Formula & System & Method & Remark & Result \\
\hline
amorphous Si$_{3}$N$_{4}$ with F and NH surface densities of 4.3 and 4.3 nm⁻², respectively & etch step (*N)3SiF + H(g) → (*N)2SiHF + *N• (H• breaking the Si-N back bond, from the Si side), Si site with starting neighbours F 1.58 Å, N 1.73 Å, N 1.77 Å, N 1.80 Å, the 1.80 Å bond being cleaved, cell area 1.16 nm² & HSE06-D3(BJ)//r²SCAN+rVV10 & its edge-sharing tetrahedra may be unusually reactive; one patch of a glass that a learned potential made; one site of one small amorphous model; the surface is metastable, as it has a lower form & calculated gap of the thin slab with its surface states (with the products adsorbed) 1.92 eV \\
H-terminated Ge(100)-(2×1) (one H per dimer atom) & etch step (*Ge)2(*GeH)GeBr + HF(g) → (*Ge)2GeBrF + *GeH2 (HF breaking the Ge-Ge dimer bond), supercell cross-section 1.28 nm² & r²SCAN+rVV10 & its k-points omit Γ, so the gap may be too wide & calculated gap of the thin slab with its surface states (before the step) 1.39 eV; calculated gap of the thin slab with its surface states (at the transition state) 1.11 eV; calculated gap of the thin slab with its surface states (with the products adsorbed) 1.48 eV \\